Ni3Al (Pm-3m), N migration by the interstitial mechanism, under 1 bar of N2, as if the solution stayed dilute and no compound formed / r²SCAN + harmonic transition-state theory (remark: not checked against measurements; run without spin, though r2SCAN would give the crystal moments; beyond the dilute limit, so only a formal value) / log10 P (permeability in atoms/m/s, T = 100 °C): -9.2